compound  system  functional  remark  EIS relative to neutral DB + H2O(g) [eV]  ETS relative to neutral DB + H2O(g) [eV]  final-state energy on the reaction path, measured from the unreacted neutral dangling bond and isolated H2O [eV]
dangling bond on a Ge atom back-bonded to three O atoms near the interface between nitrided GeO2 and Ge(001)  5.1 Å into the amorphous GeO2 from interface 1, total charge 0, reaction: Ge• + H2O → Ge-OH + H  r²SCAN  one path at one site in one model; the released atom ends up bonded, not free; not checked against measurements  -0.38  1.23  -0.27